At the TASK on r2SCAN geometries level, AlN (P63mc) with S on 2.78% of the N sites (1.3×10²¹ cm⁻³) (periodic array of neutral dopants, at the undoped r2SCAN lattice, site symmetry m, no spin-orbit coupling) (remark: not checked against measurements) shows a dopant scattering strength for electrons 0.80 eV from the band edge at scattering vector 0.63 Å⁻¹, as rms matrix element times cell volume of 38 eV Å³.
According to r²SCAN, ZnO (space group P6_3mc) doped with 5.9×10²⁰ cm⁻³ of Ca replacing 1.39% of the Zn atoms (periodic dopants in charge state q = 0, undoped lattice parameters from r2SCAN, w/o SOC) (remark: not checked against measurements) has a dopant scattering strength for electrons 0.54 eV from the band edge at scattering vector 0.40 Å⁻¹, as rms matrix element times cell volume of 48 eV Å³.